[LAK on r2SCAN geometries] amorphous In-Ga-Zn oxide (In:Ga:Zn = 1:2:1), In atom (bonded to 6 O; 3.89 Å from the defect) at an O vacancy holding two H (charge 0; as two H on metals; the missing O was bonded to 2 Ga and 1 Zn; nearest metals Zn at 1.7 Å, Ga at 1.9 Å, Ga at 2.1 Å, Ga at 3.1 Å and Zn at 3.3 Å) (remark: such values missed their lab check, which had only other elements; a learned potential made the glass; the sign means little, as η is near 1): quadrupole coupling C_Q of ¹¹⁵In = 197 MHz
[HSE06 on r2SCAN geometries] In-Ga-O in the amorphous phase (In:Ga at. ratio 1:5), In atom (bonded to 6 O; 2.66 Å from the defect) at interstitial H (charge -1; as a hydroxyl; nearest metals Ga at 2.5 Å, In at 2.7 Å, Ga at 2.7 Å, Ga at 2.9 Å and Ga at 2.9 Å) (remark: such values missed their lab check, which had only other elements; a learned potential made the glass; metals trap two of the electrons, and in HSE06 such forms are almost never as stable as charge +1): quadrupole coupling C_Q of ¹¹⁵In = -279 MHz